{"formula": "CrB-type AlZr", "case": "(0 0 1)-oriented surface", "xc": "r²SCAN", "vacuum work function [eV]": 3.83}
{"formula": "NiIr3Pt3Ag3 intermetallic", "sg": "R-3m", "case": "(0001)-oriented surface", "xc": "r²SCAN", "vacuum work function [eV]": 4.89}
{"formula": "Rh3Bi4 intermetallic", "sg": "C2/m", "case": "(2 0 -1)-oriented surface", "xc": "r²SCAN+rVV10", "vacuum work function [eV]": 4.11}
{"formula": "Co2FeAl", "sg": "Fm-3m", "case": "(210) surface", "xc": "r²SCAN", "vacuum work function [eV]": 4.31}
{"formula": "Cu2S2TeTi", "sg": "P-3m1", "case": "(0001)-oriented surface", "xc": "r²SCAN", "vacuum work function [eV]": 5.54}
{"formula": "zirconium molybdenum silicide (Zr2MoSi2)", "sg": "P4/mbm", "case": "(2 1 1)-oriented surface", "xc": "r²SCAN", "vacuum work function [eV]": 4.13}
{"formula": "CsCl-type MgPd", "case": "(1 1 1)-oriented surface", "xc": "r²SCAN", "vacuum work function [eV]": 4.01}
{"formula": "GeSiTi6", "sg": "P-4", "case": "(1 2 0)-oriented surface", "xc": "r²SCAN", "vacuum work function [eV]": 3.65}
{"formula": "Cu3Sn intermetallic", "sg": "P6_3/mmc", "case": "(0001)-oriented surface", "xc": "r²SCAN+rVV10", "vacuum work function [eV]": 4.71}
{"formula": "TiMnSi2", "sg": "Pbam", "case": "(110) surface", "xc": "r²SCAN", "vacuum work function [eV]": 4.16}
{"formula": "cobalt aluminum silicide (CoAlSi)", "sg": "Pnma", "case": "(0 1 1)-oriented surface, non-spin-polarized", "xc": "r²SCAN", "vacuum work function [eV]": 4.67}
{"formula": "calcium yttrium sulfide (Ca3YS4)", "sg": "Pmmm", "case": "(1 0 2)-oriented surface", "xc": "r²SCAN", "vacuum work function [eV]": 2.05}